Relaxed structures from a DFT study of B on Al's site next to Li on Al's site in AlN (P63mc)

They can include metastable forms, forms that only their symmetry keeps from distorting, and reference structures, such as a clean host or a free molecule. Many lattices were held, and may come from another functional. Learned potentials proposed many of the starting structures, and made any amorphous part.

A supercell with the defect (78 Al, 1 B, 1 Li and 80 N atoms, charge -2), relaxed in r2SCAN:
160
Lattice="-12.4285 0 0 6.2142 -5.3817 9.9579 -1.5536 13.4542 0" pbc="T T T"
Al -12.439 1.705 0
Al -6.21 1.798 0
Al -10.869 4.468 -0.001
Al -12.424 7.167 0.003
Al -10.91 9.911 0.003
Al -1.501 9.945 0.005
B -12.442 12.502 0.013
Al -9.361 12.577 0.011
Li -3.073 12.575 0.021
N -10.861 -0.905 1.709
N -7.766 -0.889 1.908
N -4.674 -0.895 1.909
N -9.317 1.79 1.898
N -6.216 1.803 1.906
N -3.118 1.806 1.911
N 0.004 1.791 1.905
N -10.868 4.483 1.902
N -7.771 4.482 1.893
N -4.666 4.492 1.9
N -1.552 4.481 1.902
N -9.321 7.177 1.89
N -6.22 7.169 1.896
N -3.103 7.178 1.898
N 0.004 7.166 1.904
N -10.875 9.863 1.9
N -7.771 9.866 1.898
N -4.665 9.854 1.905
N -1.546 9.858 1.904
N -1.56 -0.896 2.067
Al -10.879 0.862 2.421
Al -10.896 11.673 2.431
Al -1.556 11.686 2.408
Al -7.765 0.899 2.492
Al -4.657 0.894 2.488
Al -1.559 0.876 2.474
Al -9.32 3.579 2.489
Al -6.215 3.594 2.495
Al -3.111 3.587 2.491
Al 0.004 3.575 2.481
Al -10.869 6.277 2.493
Al -7.773 6.276 2.486
Al -4.659 6.285 2.485
Al -1.553 6.276 2.49
Al -9.322 8.971 2.489
Al -6.213 8.971 2.482
Al -3.105 8.982 2.485
Al -0.002 8.969 2.485
Al -7.768 11.662 2.489
Al -4.645 11.668 2.474
N -9.327 -1.787 4.352
N -6.221 -1.801 4.393
N -3.133 -1.814 4.408
N 0.038 -1.799 4.365
N -7.764 0.898 4.394
N -4.664 0.899 4.397
N -1.557 0.927 4.405
N 1.559 0.882 4.352
N -9.314 3.588 4.39
N -6.216 3.598 4.4
N -3.114 3.601 4.399
N 0.005 3.593 4.385
N -7.772 6.277 4.379
N -4.659 6.283 4.381
N -1.555 6.28 4.392
N 1.562 6.281 4.391
N -9.319 8.964 4.39
N -6.219 8.963 4.377
N -3.108 8.969 4.395
N 0.004 8.962 4.381
Al -1.548 -0.902 4.893
Al -7.773 -0.904 4.971
Al -4.665 -0.903 4.981
Al 1.557 -0.902 4.974
Al -9.326 1.79 4.969
Al -6.214 1.799 4.985
Al -3.108 1.801 4.981
Al 0.006 1.791 4.962
Al -7.77 4.499 5.003
Al -4.663 4.501 4.996
Al -1.55 4.486 4.983
Al 1.558 4.487 4.984
Al -9.313 7.174 5.014
Al -6.219 7.175 4.973
Al -3.111 7.177 4.991
Al 0.005 7.175 4.985
Al -7.763 9.857 4.992
Al -4.673 9.858 4.988
Al -1.545 9.873 4.964
Al 1.553 9.869 4.966
N -1.556 -0.903 6.844
N -6.208 7.177 6.842
N -6.195 -3.604 6.885
N -3.119 -3.608 6.897
N -0.001 -3.588 6.87
N 3.102 -3.585 6.856
N -7.766 -0.907 6.878
N -4.666 -0.897 6.883
N 1.56 -0.892 6.876
N -6.215 1.799 6.883
N -3.114 1.805 6.886
N 0.007 1.794 6.87
N 3.111 1.799 6.876
N -7.764 4.509 6.901
N -4.666 4.507 6.902
N -1.551 4.487 6.883
N 1.558 4.48 6.869
N -9.302 7.167 6.906
N -3.12 7.169 6.895
N -0.004 7.179 6.871
Al -1.553 0.89 7.444
Al -6.21 -1.818 7.483
Al -3.107 -1.805 7.452
Al -0.004 -1.791 7.451
Al 3.108 -1.805 7.478
Al -7.767 0.891 7.469
Al -4.663 0.895 7.471
Al 1.558 0.902 7.469
Al -6.22 3.598 7.489
Al -3.111 3.603 7.476
Al 0.009 3.592 7.475
Al 3.114 3.607 7.478
Al -4.699 6.309 7.522
Al -1.553 6.286 7.484
Al 1.56 6.282 7.523
Al -6.219 8.92 7.515
Al -3.105 8.969 7.472
Al 0.005 8.969 7.47
Al 3.104 8.965 7.52
Al -7.724 6.319 7.573
N 4.647 -4.362 9.338
N 1.447 6.219 9.345
N -4.65 -4.681 9.432
N -1.546 -4.475 9.37
N 1.543 -4.477 9.369
N -6.185 -1.819 9.38
N -3.116 -1.833 9.362
N -0.004 -1.784 9.359
N 3.09 -1.775 9.373
N -4.655 0.887 9.37
N -1.565 0.887 9.355
N 1.559 0.914 9.369
N 4.666 0.884 9.37
N -6.202 3.563 9.379
N -3.126 3.616 9.373
N -0.013 3.567 9.372
N 3.139 3.623 9.374
N -7.432 6.325 9.423
N -1.602 6.291 9.378
N -4.773 6.374 9.441
Al -1.567 -0.912 9.948
Al -3.113 1.808 9.948
Al -3.13 -3.651 9.956
Al 3.126 -3.6 9.956
Al 1.552 -0.886 9.955
Al 4.67 -0.926 9.954
Al -0.008 1.79 9.953
Al 3.123 1.819 9.955
Al -1.554 4.498 9.955
Al 1.554 4.514 9.955
Al 0.014 7.165 9.954
